Q: What does r2SCAN give for nitrogen impurity at the Σ5 (310)[001] symmetric tilt boundary in fcc iridium (at interstitial sites, 4.28 atoms nm⁻² of solute) (remark: the solute changed the boundary's structure)?
A: The shortest N-Ir distance is 1.94 Å, the Bader charge of the N solute is -0.89 e and the expansion normal to the boundary, relative to the clean one is 0.22 Å.